DFT results

HfTiW (Imma) by HISS → calculated band gap 0.00 eV
In2SnTe (I-42d) by HSE06 hybrid DFT → calculated band gap 0.23 eV
TaMoC2 (P-6) by SCAN → calculated band gap 0.00 eV
Na4GaICl4 (C2/m) by DFT (PBEsol) → calculated band gap 3.51 eV